DFT results

formula	symmetry	case	theory	result	experiment
BiSF	P4/nmm	-	r2SCAN+rVV10	crystallographic density D_x 8.12 g/cm³; energy above the convex hull of competing phases 14 meV per atom; cohesive energy of the solid 3.59 eV/atom	-
LaPdSb	P63mc	-	r2SCAN+rVV10	crystallographic density D_x 8.09 g/cm³; energy above the convex hull of competing phases -96 meV per atom; cohesive energy of the solid 5.09 eV/atom; density of states at the Fermi level 0.13 per eV per atom	-
Li3SnSb3Te7	R3	-	r2SCAN+rVV10	crystallographic density D_x 5.76 g/cm³; energy above the convex hull of competing phases 15 meV per atom; cohesive energy of the solid 2.92 eV/atom	-
KPd2O3	R-3m	-	r²SCAN	crystallographic density D_x 5.00 g/cm³; energy above the convex hull of competing phases -65 meV per atom; cohesive energy of the solid 3.85 eV/atom	-
Nb3Be2	P4/mbm	-	r²SCAN	crystallographic density D_x 6.92 g/cm³; energy above the convex hull of competing phases -13 meV per atom; cohesive energy of the solid 5.53 eV/atom; density of states at the Fermi level 0.85 per eV per atom	-
Tc3Al2Si4	C2	-	r²SCAN	crystallographic density D_x 6.44 g/cm³; cohesive energy of the solid 5.49 eV/atom; density of states at the Fermi level 0.252 per eV per atom	-
TaB	Cmcm	-	r²SCAN	crystallographic density D_x 14.18 g/cm³; energy above the convex hull of competing phases -69 meV per atom; cohesive energy of the solid 7.96 eV/atom; density of states at the Fermi level 0.20 per eV per atom	density = 14.2 g/cm³ (orthorhombic, 298 K)
LiAgCrO4	R-3	no spin	r2SCAN+rVV10	crystallographic density D_x 3.89 g/cm³; cohesive energy of the solid 4.48 eV/atom	-
BaSbO3	R-3	-	r2SCAN+rVV10	crystallographic density D_x 6.75 g/cm³; energy above the convex hull of competing phases 38 meV per atom; cohesive energy of the solid 4.99 eV/atom	-
HgVO3	P-1	-	r2SCAN+rVV10	crystallographic density D_x 7.09 g/cm³; energy above the convex hull of competing phases -22 meV per atom; cohesive energy of the solid 4.76 eV/atom	-
MgNbN2	R-3m	-	r²SCAN	crystallographic density D_x 5.78 g/cm³; cohesive energy of the solid 5.65 eV/atom; density of states at the Fermi level 0.30 per eV per atom	-
MgGa2Br8	P-3m1	-	r2SCAN+rVV10	crystallographic density D_x 4.20 g/cm³; energy above the convex hull of competing phases 32 meV per atom; cohesive energy of the solid 2.90 eV/atom	-